Calculated properties

Q: What does PBEsol+DMFT give for Heusler AlCo₂Nb?
A: The largest lasting moment of a d shell in the paramagnet is 0.567 μB and the largest instantaneous moment of a d shell is 1.709 μB.

Task: estimate the PET-OMat-S (machine-learned potential) result for the point defect Mg_{Sn} in SnCu₂Te₃ [Cm] (1/5 substitution).
Answer: substitution energy -1.0 eV

Task: estimate the r2SCAN meta-GGA result for the neutral point defect v_{Hf} in AlNbHf₂ [P4/mmm] (32-atom cell, μi = μi(pure element)).
Answer: formation energy 2.7 eV

Q: What does r2SCAN meta-GGA give for the neutral point defect v_{H} (site 2 of 2) in PtCs₂H₄ [P4₂/mnm] (periodic cell with 28 atoms)?
A: The mean outward shift of the defect site's first shell of neighbours is 0.036 Å and the largest shift of a host atom is 0.036 Å.

Task: estimate the HSE06 hybrid DFT result for the neutral point defect v_{Ga} (next to 6 Cu, 7 Ga and 1 Sc) in Ga₇Cu₅Sc [C2] (periodic cell with 26 atoms).
Answer: density of states within about 0.4 eV of the Fermi level 0.239 states/eV per atom

Q: What does PET-OMAD-S (machine-learned potential) give for the (001) surface of orthorhombic NiGe [Pnma] (5.7 Å film)?
A: The surface energy is 1.4 J/m2.

Task: estimate the rMS-RPBEl result for MnTiHfBa₃O₉ [P3m1].
Answer: formation energy -2.8 eV/atom

Q: What does SevenNet-0 (machine-learned potential) give for the (110) surface of MoNi2Cu [P4/mmm] (5.5 Å film)?
A: The surface energy is 2.3 J/m2.

Q: What does r2SCAN meta-GGA give for titanium diselenide (TiSe₂) [Pca2₁]?
A: The formation energy is -1.1 eV/atom.

Q: What does DFT (PBEsol) give for Al₂Ga₄AsSb₅ [C2]?
A: The longitudinal speed of sound in a polycrystal is 4.381 km/s, the transverse speed of sound in a polycrystal is 2.507 km/s and the elastic Debye temperature is 274.3 K.

Q: What does r2SCAN meta-GGA give for a (101) thin film of Fe₈N (roughly 8 Å in thickness, outermost Fe sites occupied by Mn)?
A: The density of states within about 0.2 eV of the Fermi level is 0.707 states/eV per atom, the spin polarisation near the Fermi level is -44.17 % and the largest spin moment on one atom is 3.380 μB.

Q: What does r2SCAN meta-GGA give for the point defect Ge_{Al} in AlNiTa₄ [P4/mcc] (1/4 substitution)?
A: The density of states within about 0.4 eV of the Fermi level is 0.666 states/eV per atom.